Computed values

ClF3 on pristine cubic (bixbyite) In2O3(111), coverage 0.56 per nm², reacted: split into F2Cl (on In and O) and F (on In), 1 Cl-F bond opened
functional: r2SCAN+rVV10
remark: not checked against measurements; other products may be lower
reactive adsorption energy E_ads vs. gas-phase adsorbate (more negative = stronger binding): -4.12 eV

a-Si3N4 with 4.3 NH2/nm² and 4.3 NH/nm², reaction N-H* + SiHCl3 → N-SiHCl2* + HCl, surface cell area 1.16 nm², p = 10 Pa
functional: transition-state theory on ωB97M-V//r2SCAN+rVV10
remark: r2SCAN+rVV10 missed its lab check on sticking probabilities; its edge-sharing tetrahedra may be unusually reactive; one patch of a glass that a learned potential made; the adsorbed by-product has given its proton to another atom; the slab has a lower form
base-10 logarithm of the reverse rate coefficient in s⁻¹ at 250 °C: 6.8